Calculated properties

When the neutral C vacancy (VC) (site 3 of 5) in rhombohedral MoZr2Ti2C5 in R3m (simulation box of 40 atoms) is calculated with r²SCAN+rVV10, the near-Fermi-level density of states (DOS, window half-width ≈ 0.4 eV) is 0.264 states/eV per atom.
When Pd3In in Pm-3m is calculated with HSE06 hybrid DFT, the near-Fermi-level density of states (DOS, window half-width ≈ 0.4 eV) is 0.515 states/eV per atom.